Computed values

Calculations on Ge diffusion along the coincidence interface between Cu (111) and the N-terminated (0001) face of WC-type TaN (4:3 surface unit cells, twist angle 30°, in-plane strain in TaN of -0.6% and -0.6%) with DFT-PBEsol (remark: the same calculation in r2SCAN missed its lab check; an idealized interface) yield a Ge_Cu–V_Cu pair migration barrier along [-101] of 1.02 eV and a Ge_Cu–V_Cu pair migration barrier along [1-21] of 1.02 eV.